Simulation summary

P21/c HfO$_2$ doped with 6.25% Si on cation sites, the dopants filling adjacent cation planes in turn perpendicular to the b axis of the polar phase, stress-free, Hf30Si2O64 cell / r2SCAN+rVV10 (remark: not checked against measurements) / energy relative to the polar Pca21 phase -39.9 meV per formula unit
gas-phase DEA reaction C$_2$F + e⁻ → CF + C⁻, parent molecule: fluoroethynyl radical / B2GP-PLYP-D3(BJ)//ωB97X-D3(BJ) (remark: not checked against measurements) / thermochemical threshold energy at 0 K 3.95 eV
gas-phase dissociation GaH3(NHMe2) → GaH3 + HNMe2 / PBE0-D3(BJ)//ωB97X-D3(BJ) (remark: not checked against measurements) / bond dissociation energy at 0 K 1.05 eV
reaction Cu(acac)2* → Cu(CH3C(O)CHC(CH2)O)(acac)* + H* on Al-terminated θ-CuAl2(001) precovered with 5.5 C2H5 per nm², 1.83 nm² cell, acac: acetylacetonate / RPBE//rev-vdW-DF2 (remark: the surface itself rearranges; the layer rearranges into a higher form than its reference, and a lower one may exist; it binds differently on the clean surface) / energy of the transition state less that on the clean surface, both relative to the gas 6.34 eV